Calculated properties

Calculations on the reaction N-TiCl3* + NH → N-TiCl2(NH)* + Cl (ligand's substitution by a radical; following N-H* + TiCl4 → N-TiCl3* + HCl; the grafted Ti is bonded to one N and two NH of the surface) on NH-terminated TiN(111) with NH at every N site of the next layer (0.93 nm² surface cell) with r2SCAN+rVV10 yield a d(Ti-N) of the new bond, product of 1.72 Å.
Calculations on a Zn atom (bonded to 4 O at 1.92 to 2.03 Å) in In-Ga-Zn oxide (amorphous, 1:1:4 metal atomic ratio) (sample 6, generated by quenching, no defect introduced) with LAK on r2SCAN geometries (remark: such values missed their lab check; a learned potential made the glass) yield a ⁶⁷Zn quadrupole coupling C_Q (eQV_zz/h) of 18.5 MHz.
Calculations on gaseous XeF (name: xenon monofluoride) with binary-encounter-Bethe (BEB) theory on G0W0 levels//ωB97X-D3(BJ) (remark: not checked against measurements) yield a Maxwellian-averaged ionization rate coefficient at an electron temperature of 2 eV of 7.1e-17 m³/s, a Maxwellian-averaged ionization rate coefficient at an electron temperature of 3 eV of 8.1e-16 m³/s, a Maxwellian-averaged ionization rate coefficient at an electron temperature of 5 eV of 6.5e-15 m³/s and a Maxwellian-averaged ionization rate coefficient at an electron temperature of 10 eV of 3.8e-14 m³/s.
Calculations on the entrance-channel complex of the gas-phase NiCl2 + SiH2I2 → NiClI + SiH2ClI exchange reaction (triplet multiplicity) with ωB97X-D3(BJ) yield a Si-Cl internuclear distance for the bond formed in going from reactants to products of 3.23 Å and a Mayer bond order for the silicon–chlorine bond established in the course of the reaction of 0.10.
With DFT (LDA), we obtain for planar-constrained hexagonal h-ZnO with 33.3% of the cations replaced by Mn (stress-free, Zn32Mn16O48 SQS supercell, one configuration) (remark: not checked against measurements; an electronic state is unsure; a structure has almost no gap, so the k-mesh may be too coarse; sensitive to the k-mesh or electronic state) a relative energy (wurtzite phase = 0) of 90.8 meV per formula unit.
Calculations on the gas-phase dissociation MnEt(CO)4 → MnEt(CO)3 + CO with r2SCAN-D4//ωB97X-D3(BJ) (remark: not checked against measurements) yield a BDE(0 K) of 1.67 eV.
With r2SCAN+rVV10, we obtain for vacancy-compensated Pr-doped ZrO2 (monoclinic, P21/c) with 12.5% Pr on cation sites and 3.12% vacancies on O sites (stress-free, Zr28Pr4O62 SQS supercell, one configuration) (remark: not checked against measurements; the polar phase is strongly distorted) an energy difference from the polar Pca2_1 phase, E − E(Pca2_1) of 4.9 meV per formula unit.
With binary-encounter-Bethe (BEB) theory on G0W0 levels//ωB97X-D3(BJ), we obtain for gaseous HfCp2F (name: bis(cyclopentadienyl)fluorohafnium) (remark: not checked against measurements) an electron-impact TICS at 8 eV of 0.617 Å², an electron-impact TICS at 10 eV of 1.62 Å², an electron-impact TICS at 12 eV of 3.29 Å², an electron-impact TICS at 15 eV of 6.43 Å², an electron-impact TICS at 20 eV of 12.6 Å² and an electron-impact TICS at 30 eV of 21.5 Å².
Calculations on an yttrium–oxygen defect pair (Y_Al–O_i) in alpha-aluminum oxide (space group R-3c) (charge 0, atom: O with 1 O at 1.43 Å and 3 Al at 1.85 to 1.97 Å, bonded to the defect's own O) with DFT-r2SCAN yield a ground-state Bader charge of O of -0.96 e and a defect-induced change in the Bader charge on oxygen of 0.71 e.
Calculations on a surface Ti atom (bonded to 6 O; 1.5 Å below the adsorbate-free surface's top heavy atom) beside intact adsorbed EtCOOH on OH-terminated anatase TiO2(001) (4.7 terminal OH nm⁻²) (surface coverage 0.78 nm⁻²) with r2SCAN ΔSCF on r2SCAN+rVV10 geometries (remark: the real surface's full reconstruction is left out; less sure for a transition metal in a compound) yield a XPS chemical shift of Ti 2p3/2 from the substrate component of -0.41 eV, a Ti 2p3/2 core-level shift excluding final-state screening, relative to the same line of the substrate of -0.76 eV and a Ti 2p3/2 XPS shift due to final-state effects, measured from the substrate's own peak of 0.35 eV.
With r2SCAN ΔSCF on HSE06 geometries, we obtain for an N atom (bonded to 4 Ga at 1.86 to 2.01 Å; 3.2 Å from the defect's centre; 3.5 Å into the GaN from the interface at the N face (000-1) of GaN) at an N vacancy (charge +3; 3.6 Å into the GaN from the interface at the N face (000-1) of GaN) in a stack of pseudomorphic Al0.25Ga0.75N/GaN(0001) (remark: atoms' shifts narrowly missed their lab check; one small model of the interface; the alloy is an ordered stand-in) a ΔBE(N 1s) vs. the interior average of defect-free GaN of 1.22 eV.
Calculations on Ru(acac)2(CO)2 adsorbed on Ru(10-15) precovered with 5.9 Al per nm² (1.69 nm² cell, acac: acetylacetonate) with rev-vdW-DF2 yield a shortest bond between an Ru atom of the adsorbate and an Ru atom of the surface of 2.59 Å, a shortest interfacial O–Al bond, adsorbate O to surface Al of 1.78 Å, a shortest interfacial C–Al bond, adsorbate C to surface Al of 2.44 Å, a shortest interfacial C–Ru bond, adsorbate C to surface Ru of 2.06 Å, a maximum C-C bond length within the adsorbate of 1.51 Å and a longest carbon-oxygen bond length in the adsorbate of 1.45 Å.
With DFT-r2SCAN, we obtain for a V_Si-3H complex near the HfSiO4/Si(001) interface (3.1 Å deep in Si, interface 1, top HfSiO4/Si(001) interface) (remark: one site in one model; includes a wider rearrangement of the stack; the defect moves or rebonds away from this site; not checked against measurements) a binding energy (positive if bound) relative to 3 separate atoms of interstitial H 7.9 Å into the Si (Fermi level at the VBM of Si) of 3.99 eV, a binding energy (positive if bound) relative to 3 separate atoms of interstitial H 7.9 Å into the Si (Fermi level at mid-gap of Si) of 5.06 eV and a binding energy (positive if bound) relative to 3 separate atoms of interstitial H 7.9 Å into the Si (Fermi level at the CBM of Si) of 5.00 eV.
With PBEsol with a finer k-mesh on r2SCAN+rVV10 geometries, we obtain for a short-circuited LaNiO3(001)/HfO2(001)/LaNiO3(001) capacitor with a polar Pca2_1 film and NiO2-terminated electrodes (8 cation monolayers, strained cubic perovskite LaNiO3 fitted to the film, sharp single-domain model, polarization zero in cubic fluorite) (remark: the same calculation in r2SCAN+rVV10 missed its lab check; the electrode is strained by up to 6.6%; an electrode reconstructed; sensitive to spin; a band edge is near the Fermi level in r2SCAN+rVV10, so carriers may spill into the film; includes any change in the interface's bonding) a change in electron Schottky barrier height on polarization reversal (P away from minus toward the electrode) of -0.02 eV.
With B3LYP-D4/C-PCM, we obtain for the hydrolytic ring opening of the silicon nitride model cluster Si(NH2)2NH(SiH2NH) at the Si–N bond of Si(NH2)2-NH with H3PO4 assistance in aqueous solution (3 additional explicit water molecules, 1 M etchant, associative mechanism) (remark: this method missed its lab check; ωB97M-V's Si-N barriers are far below those from measured etch rates) a Gibbs energy change at 25 °C on going from the structure at the foot of the ωB97M-V barrier to the one at its top of 15.4 kJ mol⁻¹.
With DFT-r2SCAN, we obtain for zinc- and zirconium-codoped wurtzite AlN, with 16.7% and 16.7% of cation sites occupied, respectively ((0001) epitaxial film, biaxial strain of +3%, alloy modelled by one Al32Zn8Zr8N48 SQS, spatially uniform P reversal passing through hexagonal BN-like layers) (remark: the same calculation in r2SCAN+rVV10 missed its lab check; real films switch at far lower fields) an ideal coercive field from the steepest point of the switching energy profile, forward of 17.2 MV/cm and a backward-switching intrinsic Ec, from the steepest gradient of the energy–polarization path of 16.5 MV/cm.